Computed values

When a film of tetragonal Sn(100) on cubic SrS(100) is calculated with r2SCAN+rVV10 (remark: this method failed a lab check: work of separation), the ideal work of separation (W$_{sep}$) is 0.503 J m-2.
When Pm-3m SrTiO3(100) on P42/nmc HfO2(001) is calculated with r2SCAN+rVV10, the ideal work of separation (W$_{sep}$) is 1.72 J m-2, the shortest film–substrate distance is 1.93 angstrom and the dipole-induced potential shift at the interface is -0.958 eV.